initially bare Al(110), after adsorbing 8.9 F per nm², removal of one surface atom as AlF3(g), 0.90 nm² cell | rev-vdW-DF2//r2SCAN+rVV10 (remark: not checked against measurements; a rebuilt layer, which a real surface needn't reach; an upper bound) | E_removal (easiest site found, any ligands from the surface) 1.88 eV
partially F-substituted Si(110):H (one H per top Si atom, 0.8 H nm⁻² exchanged for F), removal of one surface atom as SiF(g), 1.25 nm² cell | HSE06//r2SCAN+rVV10 (remark: not checked against measurements; an upper bound) | E_removal (easiest site found, any ligands from the surface) 5.35 eV
hydroxylated wurtzite ZnO(0001), with 5.6 bridging OH per nm², after adsorbing 1.8 HCl per nm², removal of one surface atom as H2O(g), 1.08 nm² cell | RPBE//r2SCAN+rVV10 (remark: not checked against measurements; a rebuilt layer, which a real surface needn't reach; an upper bound; the polar slab has an unscreened field) | E_removal (easiest site found, any ligands from the surface) 0.69 eV
initially bare a-HfO2 with 2.5 HCl adsorbed per nm², removal of one surface atom as H2O(g), 1.20 nm² cell | HSE06//r2SCAN+rVV10 (remark: not checked against measurements; a rebuilt layer, which a real surface needn't reach; an upper bound; one patch of a glass that a learned potential made) | E_removal (easiest site found, any ligands from the surface) 1.17 eV
copper (111) surface, bare before adsorption, with 13.7 × 10¹⁴ S atoms/cm² adsorbed, removal of one surface atom as Cu(g), 0.66 nm² cell | r2SCAN+rVV10 (remark: not checked against measurements; a rebuilt layer, which a real surface needn't reach; an upper bound) | E_removal (easiest site found, any ligands from the surface) 4.38 eV
4H-SiC(0001), with one H on each top Si atom, after adsorbing 6.1 H per nm², removal of one surface atom as SiH4(g), 0.98 nm² cell | rev-vdW-DF2//r2SCAN+rVV10 (remark: not checked against measurements; a rebuilt layer, which a real surface needn't reach; an upper bound; on the hexagonally stacked one of this polytype's two terraces) | E_removal (easiest site found, any ligands from the surface) 2.53 eV
reconstructed fluorinated monoclinic ZrO2(-111) surface bearing F, after adsorption of 1.5 HF/nm², removal of one surface atom as ZrF4(g), 1.33 nm² cell | RPBE//r2SCAN+rVV10 (remark: not checked against measurements; an upper bound) | E_removal (easiest site found, any ligands from the surface) 0.12 eV
bare InP(110) following hydrogen adsorption, 8.2 × 10¹⁴ cm⁻² H added, removal of one surface atom as InH(g), 1.47 nm² cell | rev-vdW-DF2//r2SCAN+rVV10 (remark: not checked against measurements; an upper bound) | E_removal (easiest site found, any ligands from the surface) 3.55 eV
rearranged form of fluorinated rutile TiO2(110), with terminal F and bridging F, after replacing 3.5 O per nm² by 2 F each, removal of one surface atom as TiF4(g), 1.15 nm² cell | r2SCAN+rVV10 (remark: not checked against measurements; a rebuilt layer, which a real surface needn't reach; an upper bound; sensitive to the slab's thickness) | E_removal (easiest site found, any ligands from the surface) 1.57 eV
initially clean Ge(100)-p(2×2) with buckled dimers after adsorption of 6.3 O atoms per nm², removal of one surface atom as Ge(g), 1.28 nm² cell | HSE06//r2SCAN+rVV10 (remark: not checked against measurements; a rebuilt layer, which a real surface needn't reach; an upper bound) | E_removal (easiest site found, any ligands from the surface) 4.74 eV
initially bare (100) surface of TiN after N→O exchange of 8.4 per nm², removal of one surface atom as TiO2(g), 0.71 nm² cell | rev-vdW-DF2//r2SCAN+rVV10 (remark: not checked against measurements; an upper bound; r2SCAN+rVV10's magnetism here may be an artefact) | E_removal (easiest site found, any ligands from the surface) 9.66 eV
diamond(100)(2×1) + 19.8 H/nm², adsorbed on the bare symmetric-dimer surface, removal of one surface atom as CH4(g), 1.01 nm² cell | rev-vdW-DF2//r2SCAN+rVV10 (remark: not checked against measurements; a rebuilt layer, which a real surface needn't reach; an upper bound; r2SCAN+rVV10's magnetism here may be an artefact) | E_removal (easiest site found, any ligands from the surface) 0.55 eV
nickel (100) surface, bare before adsorption, with 16.7 × 10¹⁴ N atoms/cm² adsorbed, removal of one surface atom as Ni(g), 0.96 nm² cell | RPBE//r2SCAN+rVV10 (remark: not checked against measurements; a rebuilt layer, which a real surface needn't reach; an upper bound; its electronic state is in doubt) | E_removal (easiest site found, any ligands from the surface) 5.48 eV
ruthenium (10-10) surface, bare before adsorption, with 8.7 × 10¹⁴ O atoms/cm² adsorbed, removal of one surface atom as RuO3(g), 0.92 nm² cell | rev-vdW-DF2//r2SCAN+rVV10 (remark: not checked against measurements; an upper bound; r2SCAN+rVV10's magnetism here may be an artefact) | E_removal (easiest site found, any ligands from the surface) 7.79 eV
F-doped monolayer MoS2, F substituting for S at 5.7 nm⁻², removal of one surface atom as SF4(g), 1.40 nm² cell | RPBE//r2SCAN+rVV10 (remark: not checked against measurements; a rebuilt layer, which a real surface needn't reach; an upper bound) | E_removal (easiest site found, any ligands from the surface) 10.24 eV
initially bare GaN(10-10), after adsorbing 6.1 HF per nm², removal of one surface atom as NH3(g), 0.99 nm² cell | HSE06//r2SCAN+rVV10 (remark: not checked against measurements; an upper bound) | E_removal (easiest site found, any ligands from the surface) 5.54 eV